Simulation summary

compound	symmetry	method	remark	calculated band gap [eV]
CaH6Sm3	R-3m, no. 166	GGA-PBE	4f levels left out	0.00
Ac2NiO4	P4/nmm, no. 129	r2SCAN+U+rVV10	-	2.36